RuAl(110) (clean surface), C atom (in C8H10O2Ru; bonded to 2 H, C and Ru; one of 2 alike) of reacted tricarbonyl(2,3-dimethylbutadiene)ruthenium (split into C8H10O2Ru (on Al and Ru) and CO (on Ru)), adsorption density 1.00 nm⁻² by PBEsol ΔSCF on r2SCAN+rVV10 geometries (remark: not checked against measurements; other products may be lower; a charge-transfer final state, so the main line may lie higher) => core-level C 1s binding-energy shift (relative to C bonded to 2 H, C and Ru in gaseous Ru(dmbd)(CO)3, after adding the adsorbate-free surface's work function) -1.67 eV
monoclinic HfO2 (P21/c), La on Hf's site, charge -1, no free-carrier scattering, 1e20 defects/cm³, axes a < b < c by PBEsol (partly with r2SCAN force constants) + T-matrix and Boltzmann transport (remark: the same calculation in r2SCAN missed its lab check on dopants that give free carriers; the defect's scattering is probably a little low; the host's anharmonic force constants fit less well than usual) => lattice thermal conductivity along the a axis at 300 K 11.1 W/mK, κ$_{L}$ along b at 300 K 12.8 W/mK, lattice thermal conductivity perpendicular to the ab plane at 300 K 9.53 W/mK
In-Ga-Zn oxide (amorphous, 1:3:2 metal atomic ratio), H atom (neighbours Ga at 1.67 Å (which has 3 O), Ga at 1.72 Å (3 O); nearest O at 2.69 and 2.78 Å) at an O vacancy holding one H (charge +1; as H on metal; the missing O was bonded to 2 Ga and 1 Zn; nearest metals Ga at 2.0 Å, Ga at 2.0 Å, Zn at 2.9 Å, Ga at 3.2 Å and Ga at 3.3 Å) by LAK on r2SCAN geometries (remark: such values missed their lab check, which had only other elements; a learned potential made the glass) => nuclear quadrupole coupling constant C_Q of ²H 0.065 MHz, electric-field-gradient (EFG) asymmetry η 0.60
surface reaction cyclo[CH(SiI$_{2}$)CHCHCHCH](ads) → Cp(ads) + SiI$_{2}$(ads) on Si-terminated hexagonal MoSi$_{2}$(10$\bar{1}$1) by harmonic transition-state theory on optB88-vdW//rev-vdW-DF2 (remark: the same calculation in rev-vdW-DF2 missed its lab check on barriers; the surface itself rearranges) => log10 of the forward rate constant in s⁻¹ at 200 °C 5.4, log10 of the forward rate constant in s⁻¹ at 300 °C 6.9, log10 of the forward rate constant in s⁻¹ at 400 °C 8.0, log10 of the reverse rate constant in s⁻¹ at 300 °C, per site at unit coverages 5.0
TiAlN$_{2}$ (I4$_{1}$/amd), gold replacing aluminum, ordered alloy by PBEsol on r2SCAN geometries (remark: not checked against measurements) => solution energy of Au relative to bulk Au and bulk Al 7.00 eV
CpH adsorbed on bare Rh(111), 1.01 intact molecules per nm² by rev-vdW-DF2 (remark: the same calculation in r2SCAN+rVV10 missed its lab check) => E$_{ads}$ (negative for stable adsorption) -2.30 eV
TaP (tantalum monophosphide) (I4$_{1}$md), isolated 0.57 nm thick (001) slab, 4-atomic-layer slab, asymmetrically terminated, topmost layer Ta by PBEsol on rescaled r2SCAN geometries (remark: not checked against measurements) => energy ΔE above the bulk crystalline phase (T = 0 K) 0.948 eV atom⁻¹, excess energy normalized by the nominal surface area at 0 K 2.78 J m-2
LaIrSi$_{3}$ (I4mm), r2SCAN-relaxed structure by HSE06 + Boltzmann transport with a constant mean free path (remark: the same calculation in r2SCAN missed its lab check) => apparent Hall density at T = 295 K based on the magnitude of the average R$_{H}$ 4.65 ×10²² cm⁻³, carrier Hall mobility normalised to a mean free path of 1 nm at 295 K 0.674 cm2/V·s